DFT results

According to PBEsol, an As-on-N substitution (AsN) (site 2 of 2) in hexagonal ditantalum nitride in P-31m (1 in 9) has a density of states within about 0.4 eV of the Fermi level of 0.400 states/eV per atom.

At the r²SCAN level, Co9Ir2Ru in P-6m2 shows a density of states within about 0.4 eV of the Fermi level of 0.930 states/eV per atom, a spin polarisation near the Fermi level of -36.27 % and a largest spin moment on one atom of 1.921 μB.

At the vdW-DF3-opt1 level, a Ga-on-In substitution (GaIn) in InLa2SrN in P2/m (1 in 6) shows a density of states within about 0.4 eV of the Fermi level of 0.638 states/eV per atom.

At the PBEsol level, a neutral Al self-interstitial (Al_i) in AlCrTaC in P-6m2 (32-atom cell) shows a density of states within about 0.4 eV of the Fermi level of 0.631 states/eV per atom, a spin polarisation near the Fermi level of 12.61 % and a largest spin moment on one atom of 0.518 μB.

At the PBEsol level, NiPt2Fe9 in P4/mmm shows a density of states within about 0.4 eV of the Fermi level of 1.195 states/eV per atom, a spin polarisation near the Fermi level of -29.56 % and a largest spin moment on one atom of 2.682 μB.

According to HSEsol, a neutral Ca-on-Mg antisite in Ca2MgZn3 in R-3m (24-atom cell) has a density of states within about 0.4 eV of the Fermi level of 0.485 states/eV per atom.

According to HSE12s, Ag2Zn5Al in I4/mmm has a density of states within about 0.4 eV of the Fermi level of 0.248 states/eV per atom.

According to r²SCAN, Cu4WMoHf10 in Cmmm has a density of states within about 0.4 eV of the Fermi level of 0.924 states/eV per atom.